Calculated properties

## cobalt at the coincidence-lattice interface between Mo(110) and the Si-terminated (111) face of cubic 3C-SiC, lowest-energy site, one solute atom per 0.84 nm², 6:5 surface unit cell match, twist angle 19.5°, SiC strain 2.3% and 0.2%
r2SCAN results
remark: an idealized interface, with no sites tried inside the SiC
nearest Mo neighbor distance of the Co solute: 2.39 angstrom
Bader charge of the Co solute: -0.46 e
Hirshfeld magnetic moment of the Co solute: 1.55 Bohr magnetons
atomic volume of the Co solute (Voronoi): 14.9 Å^3

## InGaZnO4 (P2/m), Mn on Ga's site, Ga and Zn ordered in rows, charge -1, spin 5/2, about Cs symmetry, nucleus: Zn with 4 O at 1.93 to 2.01 Å, 3.33 Å from the atom with the most spin, mean of 2 alike
r2SCAN on HSE06 geometries results
remark: the isotropic part lacks core polarization
isotropic hyperfine coupling constant of ⁶⁷Zn: 1.46 MHz
⁶⁷Zn anisotropic hyperfine constant b (A∥ = a + 2b): 0.13 MHz

## amorphous In-Ga oxide (In:Ga = 2:1), O atom (bonded to 4 In; 3.20 Å from the defect) at interstitial H (charge -1; as a hydroxyl; nearest metals In at 2.5 Å, In at 2.7 Å, In at 2.7 Å, In at 2.7 Å and In at 2.8 Å)
r2SCAN results
remark: such values missed their lab check; a learned potential made the glass; metals trap two of the electrons, and in HSE06 such forms are almost never as stable as charge +1; includes a lasting rearrangement of the glass
¹⁷O quadrupole coupling C_Q (eQV_zz/h): -3.66 MHz
asymmetry ηQ of the quadrupole coupling tensor: 0.54

## gaseous HfFCl, name: chlorofluorohafnium
binary-encounter-Bethe (BEB) theory on G0W0 levels//ωB97X-D3(BJ) results
remark: not checked against measurements
total electron-impact ionization cross section at 50 eV: 9.23 Å²
total electron-impact ionization cross section at 70 eV: 9.55 Å²
total electron-impact ionization cross section at 100 eV: 9.20 Å²
total electron-impact ionization cross section at 200 eV: 7.28 Å²
total electron-impact ionization cross section at 500 eV: 4.31 Å²
total electron-impact ionization cross section at 1000 eV: 2.63 Å²

## MFM capacitor at V = 0 (film: Pca21 HfO2 (001), both electrodes: Rh (110)), 8 cation planes thick, fcc Rh strained to fit the film, abrupt single-domain model, polarization counted from cubic fluorite, polarized from bottom to top, with one O moved from the film's outermost layer into the electrode at the bottom interface, one per 79 Å², neutral cell, planes counted from the interface that the polarization points away from
r2SCAN+rVV10 results
remark: not checked against measurements
out-of-plane polar cation–anion displacement in cation layer 2: 0.30 angstrom
out-of-plane polar cation–anion displacement in cation layer 3: 0.31 angstrom
out-of-plane polar cation–anion displacement in cation layer 4: 0.31 angstrom
out-of-plane polar cation–anion displacement in cation layer 5: 0.32 angstrom
out-of-plane polar cation–anion displacement in cation layer 6: 0.32 angstrom
out-of-plane polar cation–anion displacement in cation layer 7: 0.34 angstrom

## SiCl4 on Ni/Si-terminated NiSi(111) + 0.6 iPr-dad/nm² precoverage, 1.54 nm² cell, iPr-dad: 1,4-diisopropyl-1,4-diazabutadiene
RPBE//rev-vdW-DF2 results
remark: the same calculation in rev-vdW-DF2 missed its lab check on clean surfaces
adsorption energy E_ads (negative = bound): 0.23 eV

## iridium (Ir) (Fm-3m, No. 225), cleavage along a (111) plane doped with Li at Ir sites, 1 Li per 4 primitive in-plane unit cells (planar density 3.91 × 10¹⁴ cm⁻²), electrically neutral cell, fracture plane between layers initially 2.22 Å apart
r2SCAN results
decohesion energy without relaxation at a separation of 0.25 Å beyond the equilibrium interplanar spacing: 0.519 J/m^2
decohesion energy without relaxation at a separation of 0.45 Å beyond the equilibrium interplanar spacing: 1.293 J/m^2
decohesion energy without relaxation at a separation of 0.65 Å beyond the equilibrium interplanar spacing: 2.095 J/m^2
decohesion energy without relaxation at a separation of 0.9 Å beyond the equilibrium interplanar spacing: 2.968 J/m^2
decohesion energy without relaxation at a separation of 1.4 Å beyond the equilibrium interplanar spacing: 4.136 J/m^2
decohesion energy without relaxation at a separation of 2.2 Å beyond the equilibrium interplanar spacing: 4.898 J/m^2

## TiTaN2 (I41/amd), Sn migration by the vacancy mechanism, an ordered alloy, on N's site, paired with a vacancy of N
RPBE on r2SCAN geometries results
remark: not checked against measurements
solute–vacancy binding enthalpy at 0 K (positive when the pair is bound): 0.73 eV

## Ge(100)-2×1 with the dangling bond of every dimer atom saturated by one F, etch step (*Ge)2(*GeF)GeF + Br2(g) → (*Ge)2GeBrF + *GeBrF (Br2 breaking the Ge-Ge dimer bond), in-plane cell area of 1.28 nm²
HSE06-D3(BJ)//r2SCAN+rVV10 results
remark: a state is metallic, and so sensitive to the k-mesh; its electronic state is in doubt; its k-points omit Γ, so the gap may be too wide
calculated thin-slab band gap including surface states at the transition state: 0.00 eV

## polar orthorhombic (Pca2_1) Hf0.5Zr0.5O2, Gd on 12.5% of cation sites, Si on 6.25% of cation sites, compensating O vacancies on 3.12% of O sites, σ = 0, Hf13Zr13Gd4Si2O62 SQS (one configuration), monodomain, direction 1 = longest axis, direction 3 = +P defined from the fluorite structure
r2SCAN results
remark: not checked against measurements; a more distorted form of the stress-free polar phase is lower
piezoelectric charge coefficient (d33): -2.8 pm/V
piezoelectric charge coefficient (d31): -5.2 pm/V
piezoelectric charge coefficient (d32): -1.2 pm/V
piezoelectric charge coefficient (d15): -0.9 pm/V
piezoelectric charge coefficient (d24): 7.9 pm/V
effective piezoelectric coefficient d33,f of a clamped film along c: -4.49 pm/V

## ordinary bond between two As atoms in the near-interface region of Al2O3 on (001)-oriented, As-terminated In0.5Ga0.5As, 1.2 Å into the In0.5Ga0.5As from interface 1, the upper As-terminated (001) face of In0.5Ga0.5As against Al2O3, total charge 0, reaction: among the atoms of As-As + NH3, a step that breaks As-Al, O-Al and N-H and forms As-H
r2SCAN results
remark: one path at one site in one model; the products have a lower arrangement; not checked against measurements
EFS relative to neutral site + NH3(g): -0.05 eV

## (0001) surface of β-Si3N4 with NH2 and NH coverages of 6.0 and 6.0 nm⁻², N atom (in a molecule with no bond to the surface; bonded to 2 C and Mo; accepting an H bond from N; one of 2 alike) of intact adsorbed Mo(NtBu)2(NMe2)2, surface coverage 0.67 nm⁻²
r2SCAN ΔSCF on r2SCAN+rVV10 geometries results
remark: not checked against measurements
N 1s binding energy shift with respect to N bonded to 2 C and Mo in vapour-phase Mo(NtBu)2(NMe2)2: -0.55 eV
initial-state part of the N 1s shift (relative to N bonded to 2 C and Mo in gaseous Mo(NtBu)2(NMe2)2): 0.21 eV
final-state (screening) part of the N 1s shift (relative to N bonded to 2 C and Mo in gaseous Mo(NtBu)2(NMe2)2): -0.76 eV

## pristine (010) facet of β-phase Ga2O3, C atom (bonded to 2 O and C, and to O of the surface) of intact adsorbed acetic acid, surface coverage 0.73 nm⁻²
PBEsol ΔSCF on r2SCAN+rVV10 geometries results
remark: its lab check passed, but had no case like this; the surface is metastable, as it has a lower form; at best metastable, as a reacted form is lower; a bond of the surface opens
EB(C 1s) (adsorbate-free surface E_vac = 0, calibrated to one experimental line): 294.66 eV

## α-cristobalite SiO2(101) surface with 4.9 single silanol groups per nm², band of the bend of OH bonded to Si (mixed with the Si-O stretch of OH bonded to Si; motion of the slab's own bonds; the lower in wavenumber of 2 such; 2 modes per cell) at the reacting site after the step Hf-O-H* + HfCl4 → Hf-O-HfCl3* + HCl (earlier: HfCl4 binds at O-H and loses Cl as HCl, then H2O replaces the grafted group's Cl with OH, releasing HCl (three times)), simulation cell of 1.6 nm²
PBEsol results
remark: such values missed their lab check in r2SCAN+rVV10; the product may have lower forms
intensity-weighted band center in the harmonic approximation: 860 cm⁻¹

## amorphous As2Se3, reaction As-Se + H2 → As-H + H-Se of one molecule with one As-Se bond, at one 2.52 Å bond picked for a low product, with the attacked As bonded to 3 Se, and the leaving Se to 2 As at an angle of 87° to the bond, with the molecule beside it, before it reacts
r2SCAN+rVV10 results
remark: a learned potential made the glass
Bader charge on As at the site of attack: 0.54 e
Bader charge of the leaving selenium: -0.42 e
partial charge (Bader) on the attacking H of the molecule: -0.04 e
atoms-in-molecules (AIM) net charge of the transferred hydrogen: 0.01 e

## reaction Mo(CH3C(CH2)(CH3)N)((CH3)3CN)(N(CH3)2)2* → Mo((CH3)3CN)(N(CH3)2)2* + CH3C(CH2)(CH3)N* on Mo/N-terminated β-Mo2N(001)
r2SCAN+rVV10//rev-vdW-DF2 results
remark: the same calculation in rev-vdW-DF2 missed its lab check
transition-state energy relative to the adsorbed reactant: 1.26 eV